{"formula": "amorphous oxide of Ga and Zn in the atomic ratio 1:1", "case": "Ga atom (bonded to 4 O; 1.76 Å from the defect) at an O vacancy (charge +2; the missing O was bonded to 2 Ga and 2 Zn; nearest metals Ga at 1.8 Å, Ga at 2.4 Å, Zn at 2.5 Å, Zn at 2.8 Å and Zn at 2.8 Å)", "xc": "r²SCAN", "remark": "such values missed their lab check; a learned potential made the glass; includes a lasting rearrangement of the glass", "nuclear quadrupole coupling constant C_Q of ⁷¹Ga [MHz]": -15.7, "EFG asymmetry parameter η": 0.48}
{"formula": "the reaction Al(acac)(CH3)2* → Al(acac)(CH3)* + CH3* on Mo(321)", "case": "acac: acetylacetonate", "xc": "optB88-vdW//rev-vdW-DF2", "remark": "this method puts whole depositions too far uphill", "ΔE_rxn (species adsorbed separately) [eV]": -0.47}
{"formula": "tetragonal tetrapalladium sulfide", "sg": "P-42₁c", "case": "r2SCAN-optimized geometry", "xc": "HSE06", "specific Sharvin conductance, (001) plane [×10¹⁵ S/m²]": 0.271, "specific Sharvin conductance, (100) plane [×10¹⁵ S/m²]": 0.419, "specific Sharvin conductance, (110) plane [×10¹⁵ S/m²]": 0.439, "specific Sharvin conductance, (101) plane [×10¹⁵ S/m²]": 0.368, "specific Sharvin conductance, (111) plane [×10¹⁵ S/m²]": 0.398}
{"formula": "H-precovered Si(001)-(2×1), reaction site excepted, with one Ge atom as the nearest non-bonded top-layer neighbour of like type", "case": "reaction Si2H6(g) → SiH3* + SiH3* (dissociative adsorption) at the two atoms of one dimer (bare Si and bare Si), slab model with a 2.36 nm² lateral cell", "xc": "HSE06-D3(BJ)//r2SCAN+rVV10 with a CCSD(T) cluster correction", "remark": "not checked against measurements", "reactant adsorption energy (negative if bound) [eV]": -0.42, "E(product) − E(separated reactants) [eV]": -2.76}
{"formula": "gaseous AlEtCl2", "case": "name: dichloro(ethyl)aluminium", "xc": "PBE0-D3(BJ)//ωB97X-D3(BJ)", "ionization energy without geometry relaxation [eV]": 10.28, "adiabatic ionisation energy [eV]": 9.37}
{"formula": "amorphous SiO2 with 4.1 OH per nm²", "case": "reaction O-H* + Ru(cymene)(chd) → O-Ru(cymene)(chd·H)* (Ru(cymene)(chd) = (1,3-cyclohexadiene)(p-cymene)ruthenium) at a full inhibitor layer of (dimethylamino)trimethylsilane (bound by SiMe3(NMe2) + H* → SiC3H9* + C2H7N; 2.8 per nm²), less one molecule per cell,, 1.45 nm² cell", "xc": "rev-vdW-DF2//r2SCAN+rVV10", "remark": "not checked against measurements; one patch of a glass that a learned potential made; the slab has a lower form", "ΔE, separated reactants → adsorbed products [eV]": 0.17}
{"formula": "tetragonal HfO₂ (P42/nmc)", "case": "on a (011) polar-phase template at -3% epitaxial strain, each phase in its own minimum-energy orientation", "xc": "LDA", "remark": "not checked against measurements; the tetragonal cell is distorted, and is tetragonal only on average", "smallest of the three pseudocubic lattice parameters [Å]": 5.027, "intermediate edge length of the pseudocubic cell [Å]": 5.077, "largest of the three pseudocubic cell lengths [Å]": 5.315}
{"formula": "otherwise H-covered 4H-SiC(0001) with bilayer steps", "case": "reaction H(g) + CH3* → CH2* + H2(g) (abstraction by a radical) at a surface C atom at a step's edge, a neighbouring C bears H, 2.62 nm² cell", "xc": "r2SCAN+rVV10", "transition-state interatomic distance of the H–H bond made in the reaction [Å]": 0.98, "TS bond length of the C–H bond that is cleaved [Å]": 1.31, "lower bound on the imaginary mode frequency at the first-order saddle point [cm^-1]": 1288}
{"formula": "rhombohedral silver antimony telluride", "sg": "R-3m", "case": "r2SCAN-optimized geometry", "xc": "HSE06 + Boltzmann transport with a constant relaxation time", "remark": "the same calculation in r2SCAN missed its lab check on Hall coefficients for a constant mean free path; without dispersion, so weakly bound layers or chains may lie too far apart; the lattice has imaginary phonons at 295 K in one or more functionals; the mean Hall coefficient's sign depends on the scattering that is assumed", "ordinary low-field Hall coefficient RH for B ∥ a at 295 K (negative for electrons) [×10⁻¹⁰ m³/C]": -78.0, "ordinary part of the weak-field Hall coefficient at 295 K for H//c (RH < 0 if electron-like) [×10⁻¹⁰ m³/C]": -53.4, "low-field ordinary Hall constant at 295 K, averaged over field directions (positive if hole-like) [×10⁻¹⁰ m³/C]": -69.8}
{"formula": "gaseous Mg(vinyl)2", "case": "name: divinylmagnesium", "xc": "ωB97M-V//ωB97X-D3(BJ)", "contribution of carbon 2p atomic orbitals to the molecular orbital that loses an electron on vertical ionization [%]": 71, "contribution of hydrogen 1s atomic orbitals to the molecular orbital that loses an electron on vertical ionization [%]": 14, "contribution of carbon 2s atomic orbitals to the molecular orbital that loses an electron on vertical ionization [%]": 10, "residual weight of the vertically ionized orbital after projecting out the occupied free-atom shells [%]": 5, "root-mean-square radius of the orbital emptied on vertical ionisation [Å]": 2.4}
{"formula": "diamond-cubic Ge", "sg": "Fd-3m", "case": "As on Ge's site next to P on Ge's site, at the measured lattice, charge 0, atom: P with 3 Ge at 2.33 to 2.34 Å, part of the defect", "xc": "r2SCAN ΔSCF", "remark": "such values missed their lab check, which had only other elements; one k-point can split like atoms by about 0.3 eV", "P 2p core-level binding energy shift relative to substitutional P on the Ge site in charge state +1 [eV]": -1.49, "initial-state contribution to the P 2p core-level shift relative to substitutional P on the Ge site in charge state +1 [eV]": -1.46, "final-state relaxation contribution to the P 2p BE shift (reference: P on the Ge sublattice at charge +1) [eV]": -0.03}
{"formula": "reaction MoCp2(NH)* → MoCp(NH)* + (Cp)* on Mo/N-terminated β-Mo2N(001)", "xc": "harmonic transition-state theory on RPBE//rev-vdW-DF2", "remark": "the program warned about an electronic state; the barrier may be far too high, as the path may not begin at the reactant's lowest pose", "log₁₀ of the forward rate constant kf (s⁻¹) at 200 °C": 7.8, "log₁₀ of the forward rate constant kf (s⁻¹) at 300 °C": 8.9, "log₁₀ of the forward rate constant kf (s⁻¹) at 400 °C": 9.7}
{"formula": "a-InGaZnO₄ (cooling rate 270 K/ps)", "case": "In atom (bonded to 5 O; 3.40 Å from the defect) at interstitial H (charge -1; as a hydroxyl; nearest metals Zn at 2.6 Å, In at 2.6 Å, In at 2.7 Å, Ga at 3.0 Å and In at 3.4 Å)", "xc": "HSE06 on r2SCAN geometries", "remark": "such values missed their lab check, which had only other elements; a learned potential made the glass; metals trap two of the electrons, and in HSE06 such forms are almost never as stable as charge +1", "indium-115 quadrupolar coupling C_Q [MHz]": -289}
{"formula": "gaseous Ta(NtBu)(OH)3", "case": "name: (tert-butylimido)trihydroxotantalum", "xc": "ωB97M-V//ωB97X-D3(BJ)", "remark": "the ion is at best metastable", "tantalum 5d content of the orbital containing the added electron in the relaxed negative ion [%]": 58, "tantalum 6s content of the orbital containing the added electron in the relaxed negative ion [%]": 21, "oxygen 2p content of the orbital containing the added electron in the relaxed negative ion [%]": 6, "portion of the geometry-optimised anion's extra-electron orbital falling outside the shells occupied in the free atoms [%]": 7, "root-mean-square radius of the excess electron's orbital at the optimized anion geometry [Å]": 1.9}
{"formula": "Cu substituting for Mo at the coincidence interface of tetragonal MoSi2(110) with Ti-terminated TiN(111)", "case": "one solute atom per 0.71 nm², matched at 4:9 surface cells, rotated by 0.1°, TiN strained by 0.9% and 0.6%", "xc": "RPBE", "remark": "not checked against measurements; an idealized interface, with no sites tried inside the TiN", "segregation energy at the most stable site, relative to a substitutional site in bulk MoSi₂ (negative = favorable segregation) [eV]": -2.05}
{"formula": "non-crystalline In–Ga–Zn oxide with [In]:[Ga]:[Zn] = 1:3:2", "case": "Ga atom (neighbours O at 1.83, 1.86, 1.88 and 1.93 Å; nearest metal Zn at 2.79 Å; 3.61 Å from the defect) at interstitial H (charge 0; as H on metal; nearest metals Zn at 1.7 Å, Ga at 2.8 Å, Ga at 2.8 Å, Zn at 3.0 Å and Zn at 3.1 Å)", "xc": "LAK on r2SCAN geometries", "remark": "a learned potential made the glass; the structure isn't a minimum in HSE06; this form is never the stable one in HSE06", "integrated s spin density within the atom's PAW sphere [electrons]": -0.002, "atomic p spin population (PAW sphere) [electrons]": -0.002, "d-orbital spin population in the atom's PAW sphere [electrons]": 0.001}
{"formula": "the reaction Ni(CH2CHCH2)Cp(g) + 2 SiH4(g) → NiSi2(s) + 4 C2H2(g) + 5 H2(g)", "xc": "optB88-vdW//rev-vdW-DF2", "remark": "this method missed its lab check, putting depositions too far uphill", "ΔEel for the reaction [eV]": 6.80, "reaction free energy at 200 °C with each gas at 1 bar [eV]": 2.27, "reaction free energy at 300 °C with each gas at 1 bar [eV]": 1.46, "reaction free energy at 400 °C with each gas at 1 bar [eV]": 0.62}
{"formula": "pair of neutral C and La atoms in vacuum", "case": "state: lowest found, energy reference: free atoms", "xc": "scalar-relativistic ωB97M-V", "remark": "not checked against measurements", "interaction energy at a separation of 0.15 Å [eV]": 10992.0, "interaction energy at a separation of 0.2 Å [eV]": 6299.5, "interaction energy at a separation of 0.25 Å [eV]": 3881.7, "interaction energy at a separation of 0.3 Å [eV]": 2554.5, "interaction energy at a separation of 0.35 Å [eV]": 1776.3, "interaction energy at a separation of 0.4 Å [eV]": 1277.3}
{"formula": "bare cubic TaN(100), distorted", "case": "surface Ta atom (bonded to 5 N, and to O of the adsorbate; 0.5 Å below the adsorbate-free surface's top heavy atom; one of 2 alike) beside intact adsorbed O2, coverage 0.65 per nm²", "xc": "RPBE ΔSCF on r2SCAN+rVV10 geometries", "remark": "its lab check passed, but had no case like this; the thin slab distorts; the surface is metastable, as it has a lower form; the slab is probably too thin, so it may be 0.4 eV off; its calibration, in a metal, may not carry over; at best metastable, as a reacted form is lower", "Fermi-referenced Ta 4f7/2 XPS binding energy calibrated to a single measured peak [eV]": 23.76}
{"formula": "amorphous Ga-Zn oxide (Ga:Zn = 1:2)", "case": "O atom (bonded to 1 Ga and 2 Zn; 3.47 Å from the defect) at interstitial H (charge -1; as a hydroxyl; nearest metals Zn at 2.5 Å, Zn at 2.7 Å, Zn at 2.8 Å, Ga at 2.9 Å and Ga at 3.0 Å)", "xc": "LAK on r2SCAN geometries", "remark": "such values missed their lab check; a learned potential made the glass; it may ionize in a larger cell; metals trap two of the electrons, and in HSE06 such forms are almost never as stable as charge +1", "¹⁷O quadrupole coupling constant (C_Q) [MHz]": 4.24}
{"formula": "2H-MoSe2 (P63/mmc) with Nb on 12.5% of the Mo sites (2.0×10²¹ cm⁻³)", "case": "bulk layered crystal, periodic array of neutral dopants, at the undoped r2SCAN+rVV10 lattice, no spin-orbit coupling", "xc": "TASK on r2SCAN+rVV10 geometries", "remark": "not checked against measurements", "number of mobile holes per impurity atom": 1}
{"formula": "corundum (alumina)", "case": "Mg incorporated on the Al sublattice adjacent to H at an interstitial site, charge +2, spin 1, about C1 symmetry, nucleus: O with 3 Al at 1.90 to 1.99 Å, with the most spin", "xc": "HSE06", "oxygen-17 hyperfine interaction tensor eigenvalue closest to zero [MHz]": 31.7, "principal component of A(¹⁷O) with the second-largest magnitude [MHz]": 34.9, "largest-magnitude principal value of the ¹⁷O hyperfine tensor [MHz]": -149, "core contribution to the ¹⁷O Fermi contact term [MHz]": 52.2}
{"formula": "formation of a rearranged P(SiH₃)⁺ ion via e⁻ + PH(SiH₃) → P(SiH₃)⁺ + H + 2e⁻ in the gas phase", "xc": "B2GP-PLYP-D3(BJ)//ωB97X-D3(BJ)", "remark": "not checked against measurements", "thermochemical onset at 0 K [eV]": 11.15}
{"formula": "Zn+Hf co-substituted rocksalt AlN (cation-site fractions: 16.7% Zn, 16.7% Hf)", "case": "fully relaxed, single Al₃₂Zn₈Hf₈N₄₈ SQS", "xc": "r2SCAN+rVV10", "remark": "not checked against measurements", "a-axis length [Å]": 4.198}